At the r²SCAN+rVV10 level, tetragonal Ba$_2$Pt$_3$AuSb$_4$ (space group #115) shows a mean atomic volume of 24.4 Å^3/atom.